{"compound": "Mn2CoGe", "space_group": "P4/mmm", "system": "+1.5% biaxial strain in the (001) plane", "method": "DFT-HSE06", "remark": "doubtful: it relaxed to a cell whose proportions differ from the given one's by over 8%", "calculated energy gap [eV]": 0.0}
{"compound": "VHf2Se4Te2", "space_group": "No. 8", "method": "HSE06+D3(BJ)", "calculated energy gap [eV]": 0.0}